Calculated properties

Formula  Symmetry  Method  Remark  net magnetic moment μ [μ_B/atom]
Ag7Sb  P-6m2  r2SCAN  -  0.00
ReBe4Si  F-43m, cubic  r2SCAN  -  0.00
TlF-I  -  r2SCAN  -  0.00
Mn3GeSeS3  R3m, rhombohedral  r2SCAN+rVV10  -  0.00
BiPdTe3  R3m, rhombohedral  PBE  -  0.00
RaBaN2H2  P2_1/m, monoclinic  r2SCAN  -  0.00
Ag3TeI  Pmn2_1, orthorhombic  r2SCAN+rVV10  -  0.00
Rb2ZnSnS4  I-4, tetragonal  r2SCAN  -  0.00
LiCaGaN2  P21/c  r2SCAN  -  0.00
ThPt2  I4/mmm, tetragonal  r2SCAN  -  0.00
Li5VO2F4  C2/m  r2SCAN+U  the magnetic order is undecided  0.00
Cs3TlF6  Fm-3m  r2SCAN  -  0.00